- gas-phase reaction Ag(hfac)(N2) → Ag(hfac) + N2, hfac: hexafluoroacetylacetonato: PBE0-D3(BJ) d(Ag-N) to the leaving ligand in the reactant 2.127 Å, total Wiberg-Mayer bond order to the leaving ligand 0.29, reciprocal of the compliance constant of the bond that breaks 67 N/m, q_Bader(LG), reactant (LG = leaving group) 0.01 e, vertical electronic dissociation energy (unrelaxed fragments) 47 kJ/mol